{"compound": "rock-salt MgO", "system": "N incorporated on the O sublattice next to Ga incorporated on the Mg sublattice (NO–GaMg), charge -1, spin 1/2, about C4v symmetry, nucleus: O with 5 Mg at 1.97 to 2.08 Å, 2.49 Å from the atom with the most spin", "method": "HSE06", "remark": "this charge is never the stable one", "net p spin on the atom (in its PAW sphere) [electrons]": 0.067}
{"compound": "θ-Al2O3", "space_group": "No. 12", "system": "H interstitial next to an Al monovacancy (H_i–V_Al), charge -1, spin 1/2, on the Al site with 4 O at a mean 1.77 Å, about Cs symmetry, nucleus: Al with 4 O at 1.73 to 1.79 Å, 3.19 Å from the atom with the most spin", "method": "PBEsol on HSE06 geometries", "remark": "the isotropic part lacks core polarization", "isotropic ²⁷Al hyperfine coupling a [MHz]": -0.84, "axial ²⁷Al hyperfine coupling b (A∥ = a + 2b) [MHz]": 0.48}